According to GGA-PBEsol, In2GeSiO7 (space group Cm, #8) ((001)-plane biaxial strain: -3%) has a CBM effective mass of 0.30 m0.

According to GGA-PBEsol, Cd3SeTe2 (space group Imm2, #44) ((001)-plane biaxial strain: +0.75%) has a CBM effective mass of 0.05 m0.